First-principles data

Crystal; Space group; Case; Method; Remark; Result
wurtzite AlN; P63mc; Ti on Al's site, charge -1, 2 unpaired electrons; hybrid DFT (HSE06); -; "Ti–N distance to the 3 nearest N neighbors 2.05 Å; harmonic titanium–nitrogen stretch constant for the 3 closest nitrogen atoms 9.3 eV/Å²; d(Ti–N) for the 4th nearest N atom 2.21 Å; spring constant along the line from titanium to the 4th closest nitrogen atom 4.9 eV/Å²"
Ru(0001)/a-SiO2/Ru(0001) stack with 1.1 extra O atoms per nm²; -; "Si atom (bonded to 3 O at 1.61 to 1.67 Å and 1 Si at 2.51 Å; 1.2 Å from the defect's centre; 3.5 Å into the amorphous SiO2 from the electrode's outer plane) at an O vacancy (3.8 Å into the amorphous SiO2 from the electrode's outer plane) in a stack"; r2SCAN ΔSCF; "atoms' shifts narrowly missed their lab check; one small model of the interface; the frozen core made Si's shifts 12% too large in test molecules"; Si 2p core-level shift (CLS) referenced to the same atom in the defect-free cell -0.89 eV